Computed values

LaAcCoAlO6(012) slab (space group P21/m), spin polarisation off; r2SCAN; surface energy 1.74 J/m²
BaMn2Bi2(103) slab (space group I4/mmm); r2SCAN+rVV10; surface energy 0.58 J/m²
Ti2Mo2Ru(105) slab (space group I4/mmm); r2SCAN; surface energy 2.74 J/m²
Re3B4(10-13) slab (space group P63/mmc); r2SCAN; surface energy 2.64 J/m²
Pr3IrTe4(110) slab (space group Cc); r2SCAN+rVV10; surface energy 0.85 J/m²
ordered Hg0.5Cd0.5O(11-20) slab (space group R-3m); r2SCAN; surface energy 0.58 J/m²
Hf6Sn2C5(0001) slab (space group R-3m); r2SCAN+rVV10; surface energy 0.73 J/m²
Fe3Al4N5(131) slab (space group C222); r2SCAN; surface energy 2.12 J/m²
Cu3CrS4 (space group P-43m), (211) surface; r2SCAN; surface energy 0.54 J/m²
Rb2BaAu4 (space group I-42d), (100) surface; r2SCAN (remark: perhaps lowered by a distortion); surface energy 0.31 J/m²
CdZnIn4Se4S4 (space group P-4), (101) surface; r2SCAN+rVV10 (remark: may be polar); surface energy 0.62 J/m²
CsNbTeO6(0001) slab (space group P312), same orientation, cut at a different position; r2SCAN (remark: may be polar); surface energy 0.79 J/m²